DFT results

formula & space group & theory & remark & result \\
\hline
GaBNAs & Pmn21 & vdW-DF-cx & doubtful: it includes the strain energy of another functional's geometry & E_form -0.37 eV atom⁻¹ \\
monoclinic MgZn3SSeTe2 & Pm, #6 & PBEsol & - & hole effective mass (harmonic mean over directions) 0.309 mₑ; formation energy referenced to the Pm phases of Mg4SSeTe2 and Zn4SSeTe2 19.42 meV atom⁻¹ \\